DFT results

compound; symmetry; system; theory; remark; result
Cu2CdGeTe2S2; C2; (100) surface; r2SCAN+rVV10; -; E_surf 0.44 J m⁻²
Sr5Bi2Te2S6; P-3m1; -; r2SCAN+rVV10; -; vacuum level difference across the freestanding monolayer 0.00 eV
orthorhombic LuNiGa (101) surface; Pnma; -; the study of adsorption in HSE06+D4 (starting from r2SCAN's structures); -; "adsorption energy ΔE_O calculated with HSE06+D4 -2.00 eV; adsorption energy ΔE_N calculated with HSE06+D4 -1.49 eV; HSE06+D4 adsorption energy difference (N minus O) 0.51 eV"
trigonal SiAs4Te7; P-3m1; -; r2SCAN+D4; -; cell volume per atom 27.5 A^3/atom
monoclinic Gd4Si3S12; P21/c; -; r2SCAN meta-GGA; the magnetic order is undecided; "max. atomic moment 6.99 μ_B; saturation magnetisation μ_0M_s 0.37 T; energy of the lowest non-ferromagnetic order relative to the ferromagnetic state 0.0 meV per magnetic atom"
hexagonal Zr5Sn3Si (0001) surface; P63/mcm; -; r2SCAN meta-GGA; -; E_surf 1.71 J m⁻²
orthorhombic CaW15Rh48; Fmm2; -; GGA-PBEsol; -; E_form -0.29 eV per atom
Li3MnO3; P42/mnm; neutral Li vacancy; r2SCAN meta-GGA; -; change in total cell magnetization due to one vacancy 1 μ_B
orthorhombic NbNi2Ir (001) surface; Cmcm; -; the study of adsorption in HSE06+D4 (starting from r2SCAN's structures); -; HSE06-D4 adsorption energy of CO -2.33 eV
Ag4CuF5; I4/m; -; r2SCAN meta-GGA; -; magnetization M 0.00 μ_B/atom
tetragonal Ag2CuSbSe4; I-42m; -; r2SCAN+rVV10; -; "shear modulus 14 GPa; E 38 GPa"
orthorhombic LiRu3Al4; Pmmm; -; r2SCAN meta-GGA; -; cell volume per atom 13.4 A^3/atom
Ba2Zn3Ga5; P-4m2; -; r2SCAN+rVV10; -; "theoretical density 6.28 g cm⁻³; formation energy with respect to competing phases 34 meV atom⁻¹; E_coh per atom 2.88 eV per atom; electronic DOS g(EF) 0.39 per eV per atom"
Ra3Er2O5I2; I4/mmm; (001) surface; HSE06, with the vacuum from r2SCAN; 4f levels left out; "IP (HSE06, most stable facet) 7.11 eV; EA (HSE06) 2.05 eV"
orthorhombic Mn8Ge (010) surface; Fmmm; -; r2SCAN meta-GGA; -; ΔE_ads of undissociated H2O at the r²SCAN level -0.48 eV
Al2CO; R-3m; interstitial S; r2SCAN, against HSE06's band edges; -; "acceptor level position above Ev 1.10 eV; depth ΔE of the deepest defect level from the closer of Ec and Ev 0.66 eV"
LiMnAsO4; Pnma; (101) surface; r2SCAN+U; -; E_surf 0.68 J m⁻²
Ni3Cu; Pm-3m; (111) surface; r2SCAN meta-GGA; -; electron work function 4.95 eV
KNaMg3O4; P-1; (10-1) surface; r2SCAN meta-GGA; -; ionization potential 3.34 eV
KCu9Si4; I4/mcm; (001) surface; r2SCAN meta-GGA; -; E_surf 1.09 J m⁻²
monoclinic Ba2ZnTeO6; C2/m; -; r2SCAN meta-GGA; -; E_form -2.21 eV per atom
cubic Ir7Ga; Fm-3m; elements: metals; GGA-PBEsol; -; formation energy E_f of the most favorable swap defect between two different elements 0.22 eV
Cr3S4-type FeTi2S4 (100) surface; C2/m; -; r2SCAN meta-GGA; on (100), next to Fe and S; "Ea(H2(g) dissociative adsorption, r2SCAN) 1.013 eV; r2SCAN activation energy for dissociation of adsorbed H2 1.46 eV; ETS(H2 dissociation, r²SCAN) 1.01 eV; H2 dissociated-state energy with the fragments next to each other (r2SCAN meta-GGA) 0.73 eV"
hexagonal Nd5Ge3N; P63/mcm; -; r2SCAN meta-GGA; -; bulk elastic modulus 77 GPa